DFT results

Q: What does r2SCAN+rVV10 give for a surface Co atom (bonded to 9 Co, and to C and Al of the adsorbate; 0.1 Å above the adsorbate-free surface's top heavy atom) beside intact adsorbed AlEt3 on bare Co(0001) slab (surface concentration Γ = 1.19 nm⁻²) (remark: partly dissociated, with a bond stretched by over 18%; at best metastable, as a reacted form is lower)?
A: The minimum bond distance r_min(Co–Co) is 2.42 Å, the d_max(Co–Co) is 2.54 Å, the Co(surface)-C(adsorbate) bond distance is 2.12 Å and the Co(surface)-Al(adsorbate) bond distance is 2.45 Å.